First-principles data

crystal	case	theory	remark	energy change on desorption of the etch product [eV]
fluorinated anatase TiO$_2$(101), with 10.3 F per nm²	reaction Ti(HCOO)2* + 2 F* → Ti vacancy + TiF2(HCOO)2(g) at a top Ti atom (originally bonded to 4 O and 2 F), 1.16 nm² supercell	r²SCAN+rVV10	not checked against measurements	3.54
5-fold site on the GaF$_3$(01$\bar{1}$2) surface	reaction Ga(PEt3)* + 3 F* → Ga vacancy + GaF3(PEt3)(g) at a top Ga atom (originally bonded to 5 F), 2.01 nm² supercell	r²SCAN+rVV10	not checked against measurements; a state may be metastable	5.36